Simulation summary

As2 O6 Sr1 in P63/mcm, n-type carriers by HSE06 + SOC -> Seebeck coefficient α for a doping density of 1e+18/cm³ at 600 K -486 μV K⁻¹, Seebeck coefficient α for a doping density of 1e+19/cm³ at 600 K -291 μV K⁻¹, Seebeck coefficient α for a doping density of 1e+20/cm³ at 600 K -122 μV K⁻¹
As2 Ba1 O8 Ru1 in P-3 by DFT-r2SCAN -> Ba root mean square displacement (1D RMSD) at 0 K 0.043 Å, Ru root mean square displacement (1D RMSD) at 0 K 0.032 Å, As root mean square displacement (1D RMSD) at 0 K 0.037 Å, O root mean square displacement (1D RMSD) at 0 K 0.064 Å
Ca3 Fe2 N4 in Imm2, T = 300 K by DFT-r2SCAN -> median vg of heat-carrying phonons along the κ_max direction 2.7 km s⁻¹, κ-weighted median phonon lifetime for transport along the most conductive direction 4.0 ps
AlVMoO7 in Pnma, at 300 K by DFT-r2SCAN -> median vg of heat-carrying phonons along the κ_max direction 3.2 km s⁻¹, κ-weighted median phonon lifetime for transport along the most conductive direction 2.1 ps
Cu3 Nb2 O8 in P-1, T = 600 K by DFT-r2SCAN -> cubic anharmonic force as a percentage of the harmonic force at classical thermal displacements 23, percentage contribution of four-phonon processes to the scattering of heat-carrying phonons 27, percentage contribution of tunneling to thermal conductivity 32
Bi1 Ca1 O3 in R3 by r2SCAN + SOC (remark: The undoped crystal's own electrons and holes change the coefficient by 10 μV/K or more up to 10¹⁹ per cm³ at 900 K, and the second set's often at heavier doping and lower temperature too. Those values hang on the gap, and on giving electrons and holes the same relaxation time. r2SCAN usually makes a gap too narrow. HSE06 gives these bands a gap of 1.66 eV) -> intrinsic electron or hole concentration at 600 K 7.7e+15 per cm³, intrinsic electron or hole concentration at 900 K 5.1e+17 per cm³
Co2GeS4 in Fd-3m by DFT-r2SCAN -> max. phonon frequency 341 cm-1, phonon band centre 224 cm-1, Debye temperature from the mean phonon frequency 430 K, largest phonon DOS gap 0 cm-1, E_ZPE 41.7 meV atom⁻¹, mass-specific isochoric heat capacity at 298 K 0.493 J/(g K)
K2NaYF6 in Fm-3m, holes by r2SCAN + SOC (remark: The holes are so heavy that they may hop rather than move in bands, which the calculation assumes) -> Seebeck coefficient α for a doping density of 1e+18/cm³ at 600 K 875 μV K⁻¹, Seebeck coefficient α for a doping density of 1e+19/cm³ at 600 K 676 μV K⁻¹, Seebeck coefficient α for a doping density of 1e+20/cm³ at 600 K 478 μV K⁻¹, Seebeck coefficient α for a doping density of 1e+21/cm³ at 600 K 278 μV K⁻¹
Ca4 P2 Te1 in I-42d, n-type carriers by HSE06 + SOC -> Seebeck coefficient α for a doping density of 1e+18/cm³ at 900 K -811 μV K⁻¹, Seebeck coefficient α for a doping density of 1e+19/cm³ at 900 K -612 μV K⁻¹, Seebeck coefficient α for a doping density of 1e+20/cm³ at 900 K -414 μV K⁻¹, Seebeck coefficient α for a doping density of 1e+21/cm³ at 900 K -220 μV K⁻¹
Ruddlesden-Popper Ba2ZrS4, n-type carriers by r2SCAN + SOC (remark: The undoped crystal's own electrons and holes change the coefficient by 10 μV/K or more up to 10¹⁸ per cm³ at 900 K, and the second set's often at heavier doping and lower temperature too. Those values hang on the gap, and on giving electrons and holes the same relaxation time. r2SCAN usually makes a gap too narrow. HSE06 gives these bands a gap of 1.35 eV) -> Seebeck coefficient α for a doping density of 1e+18/cm³ at 900 K -457 μV K⁻¹, Seebeck coefficient α for a doping density of 1e+19/cm³ at 900 K -348 μV K⁻¹, Seebeck coefficient α for a doping density of 1e+20/cm³ at 900 K -155 μV K⁻¹
F6 Mg1 Nb1 in C2/m by DFT-r2SCAN (remark: has imaginary modes) -> most negative phonon frequency -21 cm-1, max. phonon frequency 690 cm-1, maximum longitudinal phonon frequency at the Gamma point 690 cm-1
InVO4 in I41/amd, holes by r2SCAN + SOC -> maximum PF/τ at 300 K 8.8 ×10¹⁰ W/(m K² s), maximum PF/τ at 600 K 22 ×10¹⁰ W/(m K² s), maximum PF/τ at 900 K 33 ×10¹⁰ W/(m K² s)